DFT results

crystal; space group; system; theory; remark; result
MgAlCH; P4/mmm; -1.5% uniaxial strain along [110]; SevenNet-0 (machine-learned potential); "doubtful: it relaxed to a cell whose proportions differ from the given one's by over 8%; without LO-TO splitting"; highest phonon wavenumber at q = 0 (without LO–TO splitting) 1186 cm-1
Ag4Fe2O5; Fddd; -; r²SCAN; -; largest local spin magnetic moment μ_spin 3.960 Bohr magnetons
ScYAl2O6; R32; -; GGA-PBEsol; -; "a-axis lattice constant 5.191 Å; cell parameter along the c axis 12.53 Å; crystal density 4.836 g/cm^3; avg. NN distance rNN 1.931 Å; smallest first-neighbour distance of aluminum 1.867 Å; longest Al–X distance (X = first-shell neighbor) 1.906 Å"
Co3In2S2; R-3m; +0.75% shear, axes [0001] and [11-20]; SevenNet-0 (machine-learned potential); -; "elastic strain energy 0.102 meV atom⁻¹; τ 0.274 GPa"
TiMoAlC; P-3m1; (0001)-plane biaxial strain: +3%, cell clamped out of plane; GGA-PBEsol; -; lowest ω_opt(Γ) (< 0 if imaginary) 88.66 cm-1
TiSnS4; P-3m1; cell parameters taken from HfSnS4; HSE06; -; calculated band gap Eg 1.25 eV
GaBP2; P-4m2; -; HSE06@PBE; -; calculated smallest direct gap 1.411 eV
OsGe; P213; -; r²SCAN; without LO-TO splitting; highest phonon wavenumber at q = 0 (without LO–TO splitting) 312 cm-1